First-principles data

According to ωB97M-V//ωB97X-D3(BJ), the gas-phase ion-pair formation e⁻ + CoCp(C2H4) → CoCp⁻ + C2H4⁺ + e⁻ (remark: not checked against measurements; a structure keeps a stray imaginary mode) has a thermochemical threshold energy at 0 K of 11.28 eV.
According to HSE06 ΔSCF on r2SCAN geometries, an In atom (neighbours O at 2.15, 2.18, 2.20, 2.23 and 2.33 Å; H at 1.84 Å; nearest metal In at 3.15 Å; 1.84 Å from the defect) at interstitial H (charge -1; as H on metal; nearest metals In at 1.8 Å, In at 2.3 Å, Ga at 3.2 Å, Zn at 3.5 Å and Ga at 3.5 Å) in a-InGaZnO4 (low density, 5.53 g/cc) (remark: not checked against measurements; a learned potential made the glass; usually not the lowest form at this charge; without the cell's charged background, about 0.2 eV higher per unit of positive charge) has a core-level In 3d binding-energy shift (relative to its element's mean in the defect-free film) of -0.33 eV.